Calculated properties

| Crystal | Case | Functional | E<sub>strain</sub> [meV/atom] | Uniaxial stress (tension positive) [GPa] |
|---|---|---|---|---|
| O<sub>3</sub>SiZn ilmenite | -0.75% uniaxial strain along [1-100] | rigid-ion Morse (force field) | 0.376 | -1.891 |